crystal; case; method; remark; 0/-1 CTL referenced to the 4H-SiC VBM [eV]; 0/-1 transition level below the CBM of 4H-SiC [eV]; (0/-1) charge transition level above the VBM of amorphous SiO2 [eV]; E_c − E(0/-1), amorphous SiO2 [eV]
Al_Si near the interface of SiO2 with the polar (0001) and (000-1) faces of 4H-SiC; in 4H-SiC at 0.6 Å from interface 1, the Si-face (0001) side contacting SiO2, (3C, 1O)-coordinated site; DFT-HSE06; "one site in one model; this method missed its lab check"; 0.28; 2.86; 2.45; 5.02